{"compound": "Er2Pd2Pb", "space_group": "P4/mbm", "method": "r2SCAN", "shear modulus μ [GPa]": 32.6, "Young modulus [GPa]": 87.6, "Poisson's coefficient ν": 0.35, "mass density [g/cm³]": 11.6, "hydrostatic bulk modulus [GPa]": 94.4, "universal anisotropy factor AU": 0.06}
{"compound": "BaIn2Te4", "space_group": "I4/m, tetragonal", "method": "r²SCAN+rVV10", "Ba 5p PDOS per atom integrated over occupied states": 6.0, "Ba 5p-band center vs. VBM (occupied states) [eV]": -13.51, "In 5s PDOS per atom integrated over occupied states": 1.1, "In 5s-band center vs. VBM (occupied states) [eV]": -5.56, "In 5p PDOS per atom integrated over occupied states": 1.8, "Te 5s PDOS per atom integrated over occupied states": 1.8}
{"compound": "LiNbO3", "space_group": "C2/m, monoclinic", "method": "r2SCAN", "electron density-of-states effective mass [m₀]": 11, "conduction band effective density of states Nc at 300 K [cm^-3]": 8.9e+20, "energy offset of the second conduction band from the first [eV]": 0.00, "hole effective mass mh* [m₀]": 1.9, "m*_DOS,h [m₀]": 3.8, "valence band effective density of states Nv at 300 K [cm^-3]": 1.9e+20}
{"compound": "HgNpSnI6", "space_group": "P312, trigonal", "method": "r²SCAN+rVV10", "size of the spin moment per neptunium atom with spin-orbit interaction included [μ_B]": 3.09}
{"compound": "PuI2F", "space_group": "R3m, rhombohedral", "method": "r²SCAN+rVV10 shifted to the HSE06 gap", "no(589 nm)": 2.17, "refractive index nc at 589 nm": 2.18}
{"compound": "TlCrP2Se7", "space_group": "C2", "method": "r²SCAN+rVV10", "formation energy per atom [eV atom⁻¹]": -0.34}
{"compound": "SrPd2GaAl", "space_group": "P4/nmm, tetragonal", "method": "r2SCAN", "Vzz(Sr) [×10²¹ V/m²]": 0.73, "(Vxx − Vyy)/Vzz at the Sr site": 0.00, "Sr quadrupolar coupling constant CQ (absolute value) [MHz]": 5.36, "maximum strontium nuclear quadrupole resonance (NQR) frequency [MHz]": 0.893, "Vzz(Ga) [×10²¹ V/m²]": 0.82, "(Vxx − Vyy)/Vzz at the Ga site": 0.00}
{"compound": "MgAl2Te4", "space_group": "I-4, tetragonal", "method": "HSE06", "computed bandgap [eV]": 2.93}
{"compound": "Ba2Y2Bi2S", "space_group": "I4/mmm, tetragonal", "method": "r²SCAN+rVV10", "σ_abs/V for a small spherical nanoparticle in water at λ = 400–700 nm [μm²/μm³]": 15, "σ_abs/V for a small spherical nanoparticle in water at λ = 700–1350 nm [μm²/μm³]": 9.4}
{"compound": "ZnGeF6", "space_group": "P-31c", "method": "r2SCAN", "formation energy per atom [eV atom⁻¹]": -2.64}
{"compound": "MnScInF6", "space_group": "P312, trigonal", "method": "HSE06", "computed minimum direct band gap [eV]": 5.14}
{"compound": "Sr11In3Al4", "space_group": "Fm-3m", "method": "r2SCAN", "bulk modulus K [GPa]": 26}
{"compound": "V3(PO4)2", "space_group": "P-1, triclinic", "method": "HSE06", "max abs(m) in V atomic spheres [μ_B]": 2.27}
{"compound": "Rb3Ac3NpS8", "space_group": "R-3m, rhombohedral", "method": "r²SCAN+rVV10", "net magnetization [Bohr magnetons per atom]": 0.20}
{"compound": "La2YIn3", "space_group": "P4/mmm, tetragonal", "method": "r2SCAN", "formation energy per atom [eV atom⁻¹]": -0.64}
{"compound": "HfZrBi4", "space_group": "I422, tetragonal", "method": "r²SCAN+rVV10", "Hf 5d PDOS per atom integrated over occupied states": 3.1, "EF-referenced center of mass of the occupied Hf 5d partial DOS [eV]": -2.18, "Zr 4d PDOS per atom integrated over occupied states": 3.2, "EF-referenced center of mass of the occupied Zr 4d partial DOS [eV]": -2.03, "Bi 6s PDOS per atom integrated over occupied states": 1.7, "EF-referenced center of mass of the occupied Bi 6s partial DOS [eV]": -11.15}
{"compound": "Cs5NaAs2", "space_group": "P63/mmc", "method": "r²SCAN+rVV10", "effective mass of holes in the a–b plane [m₀]": 2.4, "effective mass of holes in the c direction [m₀]": 6.0}
{"compound": "Cu2InBr8", "space_group": "C2/m, monoclinic", "method": "r²SCAN+rVV10", "mean atomic volume [A^3/atom]": 30.5}
{"compound": "Ca2CrNbO6", "space_group": "P21/c, monoclinic", "method": "r²SCAN+U", "Weiss temperature [K]": -78}
{"compound": "LiGeTe2", "space_group": "P-1, triclinic", "method": "HSE06", "computed bandgap [eV]": 0.99}
{"compound": "InPu2Br6", "space_group": "P-31m, trigonal", "method": "HSE06", "computed minimum direct band gap [eV]": 0.63}
{"compound": "MnN2F4", "space_group": "C2/m, monoclinic", "method": "r²SCAN+U+rVV10", "C44 [GPa]": 7.2, "C55 [GPa]": 4.3, "C66 [GPa]": 4.0, "C15 [GPa]": 0.2, "C25 [GPa]": 1.8, "C35 [GPa]": 0.6}
{"compound": "Ca2Au5Si2", "space_group": "P4/mmm", "method": "r2SCAN", "Re εr at 633 nm wavelength": -6.4, "imaginary part of the relative permittivity at 633 nm": 17}
{"compound": "Rh2RuIrSe8", "space_group": "P2/m, monoclinic", "system": "99Ru Mössbauer spectroscopy", "method": "r2SCAN", "Ru isomer shift relative to Ru metal [mm/s]": -0.51, "nuclear quadrupole coupling constant of ruthenium [mm/s]": -0.44, "Vzz(Ru) [×10²¹ V/m²]": -5.62, "(Vxx − Vyy)/Vzz at the Ru site": 0.84}